According to transition-state theory on HSE06-D3(BJ)//r²SCAN+rVV10 with a ωB97M-V cluster correction, the reaction Si2H6(g) + Cl* → SiH3* + SiH3Cl(g) (exchange with a surface group; the two bonds swap partners) at a surface Si atom that is rebonded to a step on Cl-covered Si(001)-2×1 with rebonded SB steps (4.73 nm² cell) (remark: not checked against measurements) has a decadic logarithm of the rate per available site in 1/s, from the gas phase over the barrier, at 1 Torr and 400 °C of -13.4, a decadic logarithm of the rate per available site in 1/s, from the gas phase over the barrier, at 1 Torr and 600 °C of -9.9, a decadic logarithm of the rate per available site in 1/s, from the gas phase over the barrier, at 1 Torr and 800 °C of -7.6, a decadic logarithm of the rate per available site in 1/s, from the gas phase over the barrier, at 1 Torr and 1000 °C of -6.1, a log10 of the rate coefficient in s⁻¹ for crossing the barrier out of the adsorbed state at 400 °C of -5.5 and a log10 of the rate coefficient in s⁻¹ for crossing the barrier out of the adsorbed state at 600 °C of -1.6.